* Ga on As's site near the interface of pseudomorphic In0.5Ga0.5As on InP(001), 1.0 Å into the In0.5Ga0.5As from interface 1, at a site bonded to 1 Ga + 3 In: DFT (r2SCAN) (remark: one site in one model; shallow levels aren't counted) stable charge across the gap of In0.5Ga0.5As 0.00 e
* S on the site of a dangling-bond As bonded to one As, one Ga and one In, near the Al2O3/As-terminated In0.5Ga0.5As(001) interface, 1.3 Å into the In0.5Ga0.5As from interface 2, the lower As-terminated (001) face of In0.5Ga0.5As against Al2O3: DFT (r2SCAN) (remark: one site in one model; shallow levels aren't counted) stable charge across the gap of In0.5Ga0.5As 0.00 e
* an As vacancy near the interface of pseudomorphic In0.5Al0.5As on In0.5Ga0.5As(001), 3.7 Å into the In0.5Ga0.5As from interface 1, at a site bonded to 2 Ga + 2 In: HISS (remark: one site in one model; shallow levels aren't counted) stable charge across the gap of In0.5Ga0.5As 1 e